Simulation summary

DFT (r2SCAN) gives vacancy-mediated Hf diffusion in hexagonal Ti₃SiC₂ (P6₃/mmc) (occupying the Si lattice site, associated with a missing Si atom) (remark: this method missed its lab check) an activation energy of diffusion at a fixed vacancy concentration of 1.17 eV.
LDA on r²SCAN+rVV10 geometries gives a shorted capacitor of polar (Pca21) Hf0.5Zr0.5O2 (001) between Ti-ended TiN(111) electrodes (8 cation planes thick, ordered alloy, rock-salt TiN strained to fit the film, abrupt single-domain model, polarization counted from cubic fluorite, with 1 O added for each outermost cation at its top interface, at the bottom electrode) (remark: the same calculation in r2SCAN+rVV10 missed its lab check; a band edge is near the Fermi level in r2SCAN+rVV10, so carriers may spill into the film; electrons in the film probably pin an interface's barrier; includes any change in the interface's bonding) a change in the electron barrier on polarization switching (pointing away from the electrode minus toward it) of 0.42 eV.
DFT (r2SCAN) gives a Zn atom (with a share of the trapped electrons; neighbours O at 1.98, 2.05 and 2.12 Å; nearest metal Zn at 2.37 Å; 2.39 Å from the defect) at interstitial H (charge -1; as a hydroxyl; nearest metals Zn at 2.4 Å, Zn at 2.5 Å, Zn at 2.7 Å, Zn at 2.8 Å and Zn at 2.8 Å) in amorphous In-Zn oxide (In:Zn = 1:5) (remark: such values missed their lab check; a learned potential made the glass; it may ionize in a larger cell; metals trap two of the electrons, and in HSE06 such forms are almost never as stable as charge +1) a quadrupole coupling C_Q of ⁶⁷Zn of 23.7 MHz and a field-gradient asymmetry η of 0.37.
r²SCAN on r²SCAN+rVV10 geometries gives a surface Zn atom (bonded to 3 F and O, and to F of the adsorbate; 1.2 Å below the adsorbate-free surface's top heavy atom) beside reacted NF3 (split into NO (with O from the slab, with no bond to the surface) and 3 × F (on Zn)) on wurtzite ZnO(101̄0) fluorinated to 11.9 F/nm² (surface concentration Γ = 0.75 nm⁻²) (remark: the surface is metastable, as it has a lower form; other products may be lower) a Bader charge of Zn (ground state) of 1.48 e and a Bader charge of Zn (with the core hole, counting its charge) of 2.10 e.